Task: estimate the r2SCAN+rVV10 result for PSeSn [Pnna] (-1% isotropic strain within the (001) plane).
Answer: distance from Sn to its farthest first-shell neighbor 2.568 Å and ε$_{⊥}$ (normal to the (001) plane) 1.184 %

Q: What does HSE give for Zn3SnHg2S6 [P1]?
A: The distance from Sn to its farthest first-shell neighbor is 2.944 Å.

Q: What does r²SCAN give for ordered Sn$_{0.1}$Si$_{0.4}$Ge$_{0.5}$ [Imm2]?
A: The distance from Sn to its farthest first-shell neighbor is 2.552 Å.

Q: What does r²SCAN give for Hf$_{2}$OSn [Fdd2] (under 4 GPa pressure)?
A: The distance from Sn to its farthest first-shell neighbor is 3.297 Å and the ΔV/V$_{0}$ is -2.769 %.

Q: What does r²SCAN give for α-tin monosulfide (-1.6% isotropic strain within the (001) plane)?
A: The distance from Sn to its farthest first-shell neighbor is 2.646 Å and the ε$_{⊥}$ (normal to the (001) plane) is 2.430 %.

Task: estimate the r²SCAN result for Se$_{4}$SnTa$_{2}$ [Imm2] (+3.6% isotropic strain within the (100) plane).
Answer: distance from Sn to its farthest first-shell neighbor 3.479 Å and ε$_{⊥}$ (normal to the (100) plane) -0.980 %

Task: estimate the r²SCAN result for Au$_{2}$CuSn$_{4}$ [C2/m] (under 1 GPa pressure).
Answer: distance from Sn to its farthest first-shell neighbor 3.359 Å and ΔV/V$_{0}$ -1.303 %

Task: estimate the r²SCAN result for C$_{3}$Ge$_{3}$Si$_{8}$Sn$_{2}$ [Pm] (under 3 GPa pressure).
Answer: distance from Sn to its farthest first-shell neighbor 2.583 Å and ΔV/V$_{0}$ -2.769 %

Q: What does r²SCAN give for PdSn [Pnma] (uniaxial strain ε = +0.75% along [100])?
A: The distance from Sn to its farthest first-shell neighbor is 2.821 Å and the average transverse strain is -0.321 %.

Q: What does GGA-PBEsol give for ordered Sn$_{3}$Te$_{0.5}$Se$_{0.5}$ [Pmm2] (-1.6% isotropic strain within the (010) plane)?
A: The distance from Sn to its farthest first-shell neighbor is 3.074 Å and the ε$_{⊥}$ (normal to the (010) plane) is 0.622 %.

Task: estimate the r²SCAN result for AgNi$_{2}$Sn [Ama2] (under 6 GPa pressure).
Answer: distance from Sn to its farthest first-shell neighbor 2.826 Å and ΔV/V$_{0}$ -3.717 %

Q: What does r²SCAN give for PtS$_{2}$SnTe$_{2}$ [Imm2] (uniaxial strain ε = +1% along [010])?
A: The distance from Sn to its farthest first-shell neighbor is 2.926 Å and the average transverse strain is -0.243 %.